Calculated properties

Compound; Space group; System; Theory; Remark; ΔE relative to P-6m2 [meV per atom]
YTe; P63/mmc; -; DFT (PBEsol); doubtful: it includes the strain energy of another functional's geometry; -29.27
PdCo; Pm-3m; -; revPBE; doubtful: it includes the strain energy of another functional's geometry; 86.01
MgZnO2; R-3m; -; rigid-ion Morse (force field); -; -69.59
YDy; Pm-3m; -; PET-OMat-S (machine-learned potential); not the ground state; 131.5
B2 CoTi; -; -; MACE-MPA-0 (machine-learned potential); -; -321.5
BN; P63/mmc; optimized from the NiAs prototype; vdW-DF-C09; -; 1590
AlScN2; Pna21; -; DFT (PBEsol); -; -79.78
SrCaO2; P4/mmm; -; DFT (PBE); doubtful: it includes the strain energy of another functional's geometry; -87.71
6H-SiC; P63mc; -; PET-OMat-S (machine-learned potential); doubtful: it includes the strain energy of another functional's geometry; -493.7
LuY; Pm-3m; -; SevenNet-l3i5 (machine-learned potential); -; 65.09
GaTe; R3m; -; r2SCAN meta-GGA; doubtful: it includes the strain energy of another functional's geometry; -1.02
2H-GaS; -; relaxed from P63/mmc; optB88-vdW; -; 2.25
NiCu; Pm-3m; -; SevenNet-l3i5 (machine-learned potential); -; 34.65
BeSiN2; P3m1; -; PET-OMat-S (machine-learned potential); -; -950.7